Within HSE06+D3(BJ), ZrTiSe2Te2 (P2/m) is found to have a density of states N(E) averaged over approximately EF ± 0.2 eV of 0.120 states/eV per atom.